1. Si(110) surface with all other sites capped by H, band of the bend of SiH bonded to Ge and two Si (2 modes per cell) beside the reacting site before the step PH3(g) → PH2* + H* (at two bonded surface atoms (bare Ge and bare Ge)), 1.3 nm² supercell: r²SCAN+rVV10 lower end of the band's harmonic frequency range 609 cm-1, ν̃_harm of the band's highest-wavenumber component 642 cm-1
2. amorphous SiO2 with 4.1 OH per nm², band of the antisymmetric C-H stretch of CH3 bonded to Si (4 modes per cell) at the reacting site after the step O-H* + SiMe3(NC4H8) → O-SiMe2(NC4H8)* + CH4, 1.5 nm² cell: r²SCAN+rVV10 (remark: such values missed their lab check in r2SCAN+rVV10; one small patch, and a learned potential made the glass; the product may have lower forms) lower end of the band's harmonic frequency range 3098 cm-1, ν̃_harm of the band's highest-wavenumber component 3109 cm-1
3. hydroxylated α-Al₂O₃(0001) surface with 15.3 bridging OH groups per nm², band of the antisymmetric Si-C stretch of CH3 bonded to Si (mixed with the Al-O stretch of OH bonded to two Al; rock of CH3 bonded to Si; 2 modes per cell) at the reacting site before the step O-SiMe3* + AlMe3 → O-AlMe2* + SiMe4 (earlier: SiMe3(NMe2) binds at O-H and loses NMe2 as HNMe2), 1.4 nm² supercell: r²SCAN+rVV10 (remark: such values missed their lab check in r2SCAN+rVV10) lower end of the band's harmonic frequency range 660 cm-1, ν̃_harm of the band's highest-wavenumber component 667 cm-1
4. amine-functionalized monoclinic HfO₂(001) (3.8 bridging NH₂ per nm², 3.8 bridging OH per nm²), band of the rock of NH2 bonded to two Hf (2 modes per cell) at the reacting site before the step N-H* + MoO2Cl2 → N-MoO2Cl* + HCl, 1.1 nm² supercell: r²SCAN+rVV10 (remark: such values missed their lab check in r2SCAN+rVV10) lower end of the band's harmonic frequency range 581 cm-1, ν̃_harm of the band's highest-wavenumber component 586 cm-1
5. a-Si₃N₄ with NH₂ and NH surface densities of 4.3 and 4.3 nm⁻², band of the rock of NH2 bonded to Si (3 modes per cell) at the reacting site before the step N-H* + Hf(NMe2)4 → N-Hf(NMe2)3* + HNMe2, 1.2 nm² supercell: r²SCAN+rVV10 (remark: such values missed their lab check in r2SCAN+rVV10; one small patch, and a learned potential made the glass) lower end of the band's harmonic frequency range 849 cm-1, ν̃_harm of the band's highest-wavenumber component 869 cm-1, harmonic vibrational frequency for an electric field normal to the surface 863 cm-1, harmonic frequency ω as probed by a surface-parallel IR field 857 cm-1